DFT results

formula & space group & system & method & remark & result \\
\hline
free-standing 2H-MoSe₂ monolayer with an adsorbed H atom & - & - & HSE06 hybrid DFT & - & q_max (stable charge states) 1 e; lower end of the range of stable charges -1 e \\
Y & P63/mmc & I3 (T2) stacking fault on (0001) & RPBE on r2SCAN geometries & not checked against measurements & planar fault energy 96.0 mJ/m² \\
N_O defect in amorphous InGaZnO₄ with a low mass density of 5.24 g cm⁻³ & - & in place of an O atom that had two Ga neighbors at 1.82 and 1.89 Å and one Zn neighbor at 2.03 Å & r2SCAN meta-GGA & a learned potential made the glass; not checked against measurements, and a related check on crystals missed; the RPA puts such levels lower in energy; one site in one model & (+1/-1) charge transition level below the CBM 0.93 eV \\
dual cation-doped m-ZrO₂ (P21/c) with Y on 6.25% and Ce on 3.12% of cation sites and charge-compensating vacancies on 1.56% of O sites & - & zero external stress, random alloy modelled by one Zr₂₉Y₂CeO₆₃ SQS & r2SCAN+rVV10 & not checked against measurements & K_VRH 167 GPa; shear modulus (Voigt–Reuss–Hill average) 87 GPa \\
polar o-phase (Pca21) Hf₀.₅Zr₀.₅O₂ (001) film with 2 layers of metal ions and vacuum on both sides & - & c-axis polarization, alternating hafnium and zirconium planes, H₂O uptake of 2 per 26 Å² per side & r2SCAN+rVV10 & not checked against measurements & energy of the parent bulk crystal relative to the bulk monoclinic (P21/c) phase 39.3 meV per cation \\
ZnO & P63mc & Sc on Zn's site at the prismatic stacking fault on (11-20), with a shift of 1/2[1-101], charge +1 & PBEsol on r2SCAN geometries & not checked against measurements & E_seg at the site nearest the fault plane, negative for binding 0.001 eV; ΔE_seg (most favorable site near the fault, negative = segregation favored) -0.051 eV \\
an extra Al atom in phosphosilicate glass with one P to eight Si & - & charge 0, mean over cells & PBEsol on r2SCAN geometries & not checked against measurements; the glass is a bond-switching model; a saddle is unconfirmed; charge or spin leaves the guest in some cells; a lower path may be missing & overall barrier to travel 10 Å from the most stable position 5.43 eV \\
Ru(0001): AlH₃(N(CH₃)₃)* -> AlH₂(N(CH₃)₃)* + H* & - & - & harmonic transition-state theory on rev-vdW-DF2 & this method missed its lab check on barriers; it probably has a faster way to split & decadic logarithm of the forward rate coefficient in s⁻¹ at 200 °C 13.0; decadic logarithm of the forward rate coefficient in s⁻¹ at 300 °C 13.1; decadic logarithm of the forward rate coefficient in s⁻¹ at 400 °C 13.1; 300 °C reverse rate constant per site at unit coverages, log10(k/s⁻¹) 12.7; log10 of the reactive sticking probability at 300 °C 0.0 \\
reaction of the F⁻ anion with the silicon nitride model compound Si(NHSiH₃)₂(NH₂)-NHSiH₃ to break the Si–N bond under aqueous conditions & - & extra explicit waters: 3, etchant: 1 M, mechanism: associative & LC-ωPBE-D3(BJ)/SMD//B3LYP-D4 & this method missed its lab check & Gibbs free energy of the reactant complex relative to the separated reactants at 25 °C 22.4 kJ mol⁻¹; ΔG‡(TS1) vs. separated reactants (Si–F formation, 25 °C) 58.9 kJ mol⁻¹; relative Gibbs energy of intermediate 1 (adduct, 25 °C, separated reactants = 0) 49.0 kJ mol⁻¹; free energy of the hydrogen-transfer transition state TS2 with respect to the isolated reactants at 25 °C 77.2 kJ mol⁻¹; Gibbs free energy of the second intermediate (adduct) relative to the separated reactants at 25 °C 76.6 kJ mol⁻¹; Gibbs free energy change from the isolated reactants to transition state 3 (silicon–nitrogen bond scission) at 25 °C 89.1 kJ mol⁻¹ \\
the gas-phase dissociation CoCp(PH3)⁺ → CoCp⁺ + PH3 & - & - & ωB97M-V//ωB97X-D3(BJ) & not checked against measurements & dissociation energy (T = 0 K) 1.85 eV \\
transition structure for the gas-phase addition of CH₃CH₂SH to the OSiH₂OSiH₂OSiH₂OSiH₂ ring to form CH₃CH₂SSiH₂OSiH₂OSiH₂OSiH₂OH & - & singlet path; second reactant: a molecular model of a siloxane ring of four Si; surface modeled: silica & ωB97X-D3(BJ) & - & length of the developing silicon–sulfur bond 2.42 Å; Mayer bond order of the incipient Si···S bond 0.72 \\
amorphous Si3N4 with 4.3 NH2 and 4.3 NH per nm² & - & reaction N-H* + TaCl5 → N-TaCl4* + HCl, 1.16 nm² cell & rev-vdW-DF2//r2SCAN+rVV10 & r2SCAN+rVV10 missed its lab check on barriers; its edge-sharing tetrahedra may be unusually reactive; one patch of a glass that a learned potential made; the slab has a lower form & transition-state level, with the zero of energy at the separated reactants -0.90 eV \\
wurtzite-phase AlN (0001) layer between two grounded Co-terminated CoAl (001) contacts & - & 8-cation-plane slab, CoAl in the CsCl structure epitaxially strained to the slab, atomically abrupt contacts, no domain walls & spin-polarized r2SCAN+rVV10 on geometries relaxed without spin & the same calculation in r2SCAN+rVV10 missed its lab check; includes any change in the interface's bonding & ΔΦB for electrons (P away from electrode − P toward electrode) 0.53 eV \\
loss of OH from TeO(OH)₂ to give TeO(OH) in the gas phase & - & - & ωB97M-V//ωB97X-D3(BJ) & not checked against measurements & energy required to break the bond at T = 0 K 3.15 eV \\
the reaction NiCl2* → NiCl* + Cl* on Si-terminated NiSi2(111) & - & - & optB88-vdW//rev-vdW-DF2 & the same calculation in rev-vdW-DF2 missed its lab check; it probably has a faster way to split & activation energy from the adsorbed reactant 0.08 eV; transition-state energy referenced to the vapour-phase reactant -3.09 eV \\
isolated neutral Sr–Ir diatomic system & - & most stable electronic state found, E = 0 for the dissociated atoms & scalar-relativistic LDA & not checked against measurements & interatomic potential at 0.35 Å 9884.3 eV; interatomic potential at 0.4 Å 6799.2 eV; interatomic potential at 0.45 Å 4779.1 eV; interatomic potential at 0.5 Å 3383.8 eV; interatomic potential at 0.6 Å 1794.6 eV; interatomic potential at 0.7 Å 1030.7 eV \\
amorphous Si₂N₂O substrate exposing 1.7 NH₂, 3.4 OH and 3.4 NH sites per square nanometer & - & reaction O-H* + RuO4 → O-RuO3(OH)*, simulation cell cross-section 1.18 nm² & r2SCAN+rVV10 & this method missed its lab check on barriers; an electron probably moves on adsorption; its edge-sharing tetrahedra may be unusually reactive; one patch of a glass that a learned potential made; the slab has a lower form & reaction barrier from the adsorbed state 1.09 eV \\
amorphous In-Ga-Zn oxide (In:Ga:Zn = 4:1:1) & - & In atom (neighbours O at 2.00, 2.06, 2.14, 2.16 and 2.40 Å; nearest metal In at 3.04 Å; 2.34 Å from the defect) at an O vacancy (charge +2; the missing O was bonded to 1 In, 1 Ga and 2 Zn; nearest metals In at 2.3 Å, Zn at 2.4 Å, Zn at 2.5 Å, Ga at 3.1 Å and Zn at 3.2 Å) & HSE06 on r2SCAN geometries & such values missed their lab check, which had only other elements; a learned potential made the glass; includes a lasting rearrangement of the glass & QCC C_Q for In-115 -413 MHz; EFG asymmetry parameter η 0.76 \\
NO* dissociation to N* and O* on the Co/Si-terminated CoSi₂(110) surface & - & - & r2SCAN+rVV10//rev-vdW-DF2 & not checked against measurements & energy of reaction with all species adsorbed separately -3.23 eV \\
the gas-phase dissociation TeI2⁺ → TeI⁺ + I & - & - & ωB97M-V//ωB97X-D3(BJ) & not checked against measurements & dissociation energy (T = 0 K) 1.61 eV \\
(001)-oriented rock-salt SrO/BaO superlattice & - & 2 + 1 cation planes per period, cell relaxed to zero stress, I4/mmm & HSE06 on r2SCAN+rVV10 geometries & not checked against measurements & theoretical VBM–CBM gap 3.7 eV \\
a-InGaZnO (In:Ga:Zn = 1:1:2) & - & O atom (bonded to 2 In and 1 Ga; 3.55 Å from the defect) at an O vacancy (charge +2; the missing O was bonded to 1 In, 1 Ga and 2 Zn; nearest metals Zn at 2.4 Å, In at 2.4 Å, Zn at 2.6 Å, Ga at 2.8 Å and Ga at 3.6 Å) & r2SCAN meta-GGA & not checked against measurements; a learned potential made the glass; includes a lasting rearrangement of the glass; without the cell's charged background, about 0.2 eV higher per unit of positive charge; with the core hole its sign may differ & initial-state O 1s core-level binding energy shift relative to the O average in the defect-free film 0.11 eV; change in the atom's initial-state O 1s binding energy on introducing the defect 0.00 eV \\
non-crystalline HfO₂ carrying 6.7 OH per nm² of surface & - & C atom (bonded to 2 O and C) of intact adsorbed acetic acid, coverage 0.84 × 10¹⁴ cm⁻² & r2SCAN+rVV10 & one small patch, and a learned potential made the glass & minimum bond distance r_min(C–O) 1.24 Å; longest C–O bond 1.30 Å; d(C–C) 1.49 Å; height above the topmost non-hydrogen atom of the adsorbate-free surface -0.9 Å \\
the gas-phase dissociative electron attachment e⁻ + HfCl4(OH2) → HfCl3(OH2) + Cl⁻ & - & - & PBE0-D3(BJ)//ωB97X-D3(BJ) & not checked against measurements & thermochemical threshold Eth(0 K) 1.57 eV \\